Calculated properties

Task: estimate the HSE06 result for a Se_{O} center in monoclinic HfO2 (No. 14) (charge +3, spin 1/2, on the O site with 3 Hf at a mean 2.08 Å, about C1 symmetry, nucleus: O with 1 Se at 1.98 Å and 3 Hf at 2.13 to 2.24 Å, 1.98 Å from the atom with the most spin) (remark: this charge is never the stable one).
Answer: ¹⁷O A-tensor eigenvalue of smallest magnitude -6.11 MHz, intermediate-magnitude principal value of the ¹⁷O hyperfine tensor -8.77 MHz, largest-magnitude principal value of the ¹⁷O hyperfine tensor -55.0 MHz and core-polarization contribution to the ¹⁷O isotropic hyperfine coupling constant 11.9 MHz

Q: What does BEEF-vdW on rev-vdW-DF2 geometries give for an ordered monolayer of the thiol C12H23F3S (R-SH → RS* + ½ H2, R = 12,12,12-trifluorododecyl) on clean Ni(111) single-crystal surface (Γ = 3.85 molecules nm⁻², 1/cell) (remark: not checked against measurements; uncertain by about 0.2 μB)?
A: The spin moment of the ferromagnetic slab after coating minus that before is -0.2 μB per molecule.

Q: What does HSE06 give for Zn on Al's site next to Zn on Al's site in alpha-Al2O3 (R-3c) (charge +1, spin 3/2, about C1 symmetry, nucleus: Zn with 6 O at 1.92 to 2.14 Å, part of the defect, 2.05 Å from the atom with the most spin) (remark: the ground state is unsure)?
A: The ⁶⁷Zn electric quadrupole coupling e²qQ/h is 17.5 MHz, the electric field gradient asymmetry parameter is 0.65, the spin-up minus spin-down electron count in the atom's Voronoi cell is 0.145 electrons, the s-orbital spin population in the atom's PAW sphere is -0.027 electrons, the p-orbital spin population in the atom's PAW sphere is -0.032 electrons and the Nd↑ − Nd↓ in the atom's PAW sphere is 0.205 electrons.

Q: What does PBEsol on r²SCAN+rVV10 geometries give for a free-standing (0001) film of 4 cation layers cut from hexagonal (P-3m1) La2O3 (indexed on a 3.9 × 3.9 × 6.1 Å cell, 2×2 cell, with 5 HF taken up on each face per 53 Å² cell) (remark: not checked against measurements; the film left that phase as it relaxed, and what it became depends on the search; the phase may yet survive in DFT; sensitive to the arrangement of H)?
A: The abs(E_vac(top face) − E_vac(bottom face)) is 0.00 eV.

Q: What does r²SCAN give for Al on Si's site next to Ti on Hf's site in HfSiO4 (I41/amd) (charge -1, Cs symmetry, local vibrational mode: the 2nd highest of 2, in a phonon gap) (remark: its lab check passed, but had no case like this)?
A: The harmonic vibrational frequency is 782 cm^-1 and the harmonic vibrational frequency with ¹⁸O substituted for ¹⁶O at an O site 1.75 Å from the defect Al atom is 758 cm^-1.

Task: estimate the HSE06 (relaxed in HSE06) result for an intact O2 molecule in the interstitial space of amorphous In–Ga–Zn oxide (In/Ga/Zn = 2/1/2) (at a void-edge site hosting molecular O2 (S = 1) at q = 0, neither O coordinated to a metal) (remark: a learned potential made the glass; not checked against measurements, and a related check on crystals missed; one site in one model).
Answer: (−2/−1) defect level below the bottom of the conduction band 1.07 eV

Task: estimate the r²SCAN+rVV10 result for the reaction Zn(OiPr)2* → Zn vacancy + Zn(OiPr)2(g) at a top Zn atom (originally bonded to 5 F) on ZnF2(110) (1.65 nm² cell) (remark: not checked against measurements; a state may be metastable).
Answer: desorption energy (E_des) of the etch product 4.41 eV

Task: estimate the HSE06-D3(BJ)//r²SCAN+rVV10 result for the etch step SF6(g) → 2 F (each on 1 Ni) + SF4 (on 1 Ni), where the SF4 is held only through its F, with no bond from its S to the surface (SF6 breaking its S-F bond) on NiO (100) surface, no adsorbates (1.38 nm² surface cell) (remark: not checked against measurements; a barrierless path may exist; a spin crossing wasn't calculated; a structure isn't fully relaxed; its electronic state is in doubt; no Hubbard U).
Answer: activation energy from the adsorbed state 1.54 eV, energy of the transition state relative to the isolated reactants 1.26 eV, activation barrier in the reverse direction 0.23 eV and overall barrier (largest rise from any state to a later one) 1.54 eV

Q: What does HSE06 give for Mn on Ga's site next to a vacancy of Ga in wurtzite GaN (P63mc) (charge -3, spin 2, about Cs symmetry, nucleus: N with 1 Mn at 1.83 Å and 2 Ga at 1.87 Å, 1.83 Å from the atom with the most spin) (remark: may be spin-contaminated)?
A: The smallest-magnitude principal value of the ¹⁴N hyperfine tensor is 2.91 MHz, the intermediate-magnitude principal value of the ¹⁴N hyperfine tensor is 4.50 MHz, the largest-magnitude principal value of the ¹⁴N hyperfine tensor is -10.1 MHz and the core polarisation term of the ¹⁴N isotropic HFCC is 3.75 MHz.

Task: estimate the PBEsol on HSE06 geometries result for the (F_{O}–Y_{Ge}) defect complex in alpha-quartz GeO2 (charge -1, spin 1/2, about C1 symmetry, nucleus: Ge with 3 O at 1.77 to 1.79 Å, with the most spin) (remark: this charge is never the stable one).
Answer: CQ(⁷³Ge) 17.5 MHz and spin-up minus spin-down electron count in the atom's Voronoi cell 0.402 electrons

Task: estimate the optB88-vdW//rev-vdW-DF2 result for CH4* on Si/Ti-terminated Ti5Si3(0001) (remark: the same calculation in rev-vdW-DF2 missed its lab check; the program warned about an electronic state).
Answer: adsorption energy E_ads (negative = bound) -0.24 eV

Q: What does dielectric-dependent r²SCAN hybrid on r²SCAN geometries give for Cl_C at the C core of the basal-plane 90° Shockley partial dislocation in CSi (No. 186) (4H polytype, Burgers vector 1/3⟨1-100⟩, line along ⟨11-20⟩, glide plane (0001), core structure: glide set, with the double-period reconstruction, one defect per 12.3 Å of line) (remark: the same calculation in r2SCAN missed its lab check in Si)?
A: The defect–dislocation interaction energy at EF = Eg/2 above the VBM, attraction counted as positive, charge +1 at the core and +3 in bulk is 2.96 eV.

Task: estimate the DD-RSH-CAM result for interstitial C in stibnite Sb2S3 (Pnma).
Answer: r_min(C–S), charge state q = +4 1.68 Å, r_min(C–S), charge state q = +2 1.79 Å and r_min(C–S), charge state q = -2 1.74 Å

Q: What does optB86b-vdW on r²SCAN geometries give for a Hf_{Ti} center in RuTi (No. 221) (remark: not checked against measurements)?
A: The dissolution energy of Hf with elemental bulk Hf and Ti as reference states is 0.25 eV.

Task: estimate the r²SCAN+rVV10 result for a shorted capacitor of wurtzite Al0.67Sc0.33N (0001) between W(110) electrodes (8 cation planes thick, ordered alloy with zigzag chains of the rarer cation, bcc W strained to fit the film, abrupt single-domain model, with 1/3 N removed for each outermost cation at its top interface, at the bottom electrode) (remark: this method missed its lab check; includes any change in the interface's bonding).
Answer: electron barrier with polarization pointing away from the electrode minus that with it pointing toward the electrode -0.49 eV and λ_eff -0.020 Å

Q: What does HSE06 give for V_O near the HfO2/GaAs(001) interface (Ga-terminated GaAs) (2.3 Å into the amorphous HfO2 from interface 2, the lower cation-terminated (001) face of GaAs against HfO2, at a site bonded to 3 Hf) (remark: one site in one model; the defect moves or rebonds away from this site; a charge may be bound only by the small cell)?
A: The total spin magnetization in charge state +1 is 1 μB, the shortest Hf-Hf distance across the vacancy in charge state +1 is 3.20 Å and the Hirshfeld spin moment of the Hf atom carrying the most spin, charge state +1 is 0.43 μB.